## In4TeSe2 [Pnnm]
Boltzmann equation in r2SCAN+rVV10 results
fraction of the phonon thermal conductivity carried by interband tunneling at 300 K (r2SCAN BTE): 15.45 %
ratio of largest to smallest principal lattice thermal conductivity at 300 K from the phonon Boltzmann equation at the r²SCAN level: 2.22
smallest eigenvalue of the κ_L tensor at 300 K (r2SCAN-BTE): 0.54 W/(m K)
mean phonon Γ/ω at 300 K (r2SCAN BTE): 3.48 %
average lattice thermal conductivity at 300 K from the Boltzmann transport equation with r2SCAN: 0.81 W/(m K)